DFT results

A7 Sb was studied in r2SCAN (remark: doubtful), where its electronic DOS in a window of about ±0.4 eV centered on the Fermi energy equals 0.140 states/eV per atom.